Computed values

## CuHf₂Ir₃Si₄ (P4̄m2)
PET-OMat-S (machine-learned potential) results
shear modulus (Hill average): 36.49 GPa
Young's modulus (Hill average): 102.8 GPa
elastic constant C11: 199.3 GPa
elastic constant C12: 173.0 GPa
elastic constant C13: 179.6 GPa
elastic constant C33: 256.7 GPa

## C₆H₁₄AgN₄O₁₂ (P1̄), +2% biaxial strain parallel to (001), zero out-of-plane strain
r2SCAN+D3(BJ) results
remark: doubtful: the average over energy may be far from the value at the Fermi level itself, and can even change the other way
density of states within about 0.4 eV of the Fermi level: 0.086 states/eV per atom

## Hf₂InP (P6₃/mmc), (0001) biaxial strain, ε = -0.75%
SCAN+rVV10 results
calculated band gap: 0.00 eV

## Ag₂Ga₂SSe₃ (P1), 50% unlike-species pairs, P1 ordering
PET-OMat-S (machine-learned potential) results
energy relative to the C2 order: 118.4 meV/atom

## Au₃Cr (Pm3̄m), (001) biaxial strain, ε = -1%
DFT (LDA) results
volume: 16.0 Å³/atom

## MgPbZn (P6₃/mmc)
DFT-r2SCAN results
formation energy: 0.07 eV/atom

## CN₄Si₂ (Aea2), uniaxial strain ε = +1% along [010]
DFT-PBEsol results
mean electron effective mass: 0.99 m_e

## NpP (P63/mmc)
DFT-PBEsol results
net magnetic moment: 1.84 μB/atom

## AlIrO₄ (I4₁md)
DFT-r2SCAN results
remark: doubtful: two programs disagree under PBEsol
reflectance at 589 nm: 28.74 %
extinction coefficient at 589 nm: 1.439
extinction coefficient at 193 nm: 0.992

## C₇H₉N (C2/c), under 3 GPa
HSE06+D3 results
lattice constant a: 12.19 Å
lattice constant b: 5.966 Å
lattice constant c: 8.779 Å
density: 1.390 g/cm³
mean distance to the nearest neighbour: 1.136 Å
shortest distance from N to its first shell of neighbours: 1.327 Å

## AuNiO₂ (C2/c)
CHGNet 0.3.0 (machine-learned potential) results
lowest optical phonon at the zone centre (negative if imaginary): -301.7 cm⁻¹

## BrClPb (Cmmm), at the lattice parameters of CaBrCl
DFT-r2SCAN results
hole mass (harmonic mean over directions): 0.780 m_e

## MgPbSe₃Sn (Imm2)
DFT-HSE06 results
calculated band gap: 0.77 eV

## Cu₁₃Pd₂ (P1̄), (001) biaxial strain, ε = +1.5%
DFT-r2SCAN results
lattice constant a: 5.806 Å
lattice constant b: 5.856 Å
lattice constant c: 6.285 Å
density: 9.513 g/cm³
mean distance to the nearest neighbour: 2.513 Å
shortest distance from Cu to its first shell of neighbours: 2.499 Å

## C₄Te₆ (P2₁/c)
rVV10 results
remark: doubtful
mean distance to the nearest neighbour: 1.936 Å
shortest distance from Te to its first shell of neighbours: 2.069 Å
longest distance from Te to its first shell of neighbours: 2.146 Å

## Sc2FeSn4Ge2 (I4/mmm)
MACE-MPA-0 (machine-learned potential) results
shear modulus (Hill average): 7.21 GPa
Young's modulus (Hill average): 20.86 GPa
elastic constant C11: 79.61 GPa
elastic constant C12: 47.85 GPa
elastic constant C13: 56.98 GPa
elastic constant C33: 135.1 GPa

## Mo₃S₇SeV (Cm)
HSE06+D3(BJ) results
calculated band gap: 0.00 eV

## Se₄VZn₂ (I4̄), (001) biaxial strain, ε = +1.2%
DFT-r2SCAN results
net magnetic moment: 0.14 μB/atom

## F₆Tc (R3̄), under 4 GPa
DFT (LDA) results
volume: 10.7 Å³/atom

## Au₃Pt₂ (R3̄m), under 4 GPa
SCAN results
calculated band gap: 0.00 eV

## InN₂Sc (Cm)
DFT-r2SCAN results
volume: 12.1 Å³/atom

## Ag4SeF2 (I4/mmm), on the lattice of Ag4SF2
revPBE0 results
calculated band gap: 2.71 eV

## K₂MgSe₄Si (I4̄2m)
DFT-r2SCAN results
volume: 31.4 Å³/atom

## Ca₂CuO₈PbSi₂ (P3̄m1)
MACE-MPA-0 (machine-learned potential) results
remark: without LO-TO splitting
highest zone-center phonon frequency: 977 cm-1

## Cd₂Mn (P4/mmm)
DFT-HSE06 results
remark: not the ground state
density of states within about 0.2 eV of the Fermi level: 0.370 states/eV per atom
spin polarisation near the Fermi level: -33.77 %
largest spin moment on one atom: 4.092 μB

## Mn14FeSn (Amm2)
DFT-r2SCAN results
remark: doubtful
formation energy: 0.14 eV/atom

## Mg₄S₂SeTe (I4̄2m)
DFT-r2SCAN results
calculated smallest direct gap: 2.838 eV

## Al₅Co (P4/mmm)
DFT-r2SCAN results
elastic constant C33: 188.9 GPa
elastic constant C44: 50.62 GPa
Poisson's ratio (Hill average): 0.257
longitudinal speed of sound in a polycrystal: 7.331 km/s
transverse speed of sound in a polycrystal: 4.193 km/s
elastic Debye temperature: 570.3 K

## delafossite CuGaO2 (R-3m), +1.5% uniaxial strain along [11-20], other dimensions held
PET-OMat-S (machine-learned potential) results
energy relative to the unstrained cell: 1.595 meV/atom
uniaxial stress, positive in tension: 2.977 GPa

## Ba₅Hf₄O₁₃ (I4/mmm)
DFT-r2SCAN results
formation energy: -3.68 eV/atom

## chalcostibite CuS₂Sb, under 3 GPa
DFT-PBEsol results
remark: doubtful: the result may have an error that comes from the set-up or the analysis
mean electron effective mass: 0.35 m_e

## AlCl₆In (C2), uniaxial strain ε = +1% along [100]
PET-MAD-S 1.6+D3(BJ) (machine-learned potential) results
energy relative to the unstrained cell: 0.379 meV/atom
uniaxial stress, positive in tension: 0.500 GPa